{"compound": "Fe-langasite Sr3Fe3Si2SbO14", "system": "Zn atom occupying a Fe lattice site, 1/6 substitution", "method": "BEEF-vdW", "remark": "not the ground state; doubtful", "theoretical maximum gap around the Fermi energy [eV]": 0.544}
{"compound": "BaNiO3", "space_group": "P63mc", "method": "r2SCAN", "remark": "doubtful", "theoretical maximum gap around the Fermi energy [eV]": 1.665, "theoretical ε(lowest unoccupied) − ε(highest occupied) [eV]": 1.665}
{"compound": "Cs2Li3GaO4", "space_group": "Ibam", "system": "Mn atom occupying a Li lattice site (site 2 of 2), 1/12 substitution", "method": "r2SCAN", "remark": "doubtful: the moment doesn't fit the electron count, so bands are partly filled on this k-mesh", "theoretical maximum gap around the Fermi energy [eV]": 1.456, "theoretical ε(lowest unoccupied) − ε(highest occupied) [eV]": 0.000}
{"compound": "Ga3NP2", "space_group": "Imm2", "system": "neutral missing Ga atom (next to 2 N and 2 P), calculated in a cell of 30 atoms", "method": "HSE06", "theoretical maximum gap around the Fermi energy [eV]": 0.890, "theoretical ε(lowest unoccupied) − ε(highest occupied) [eV]": 0.000}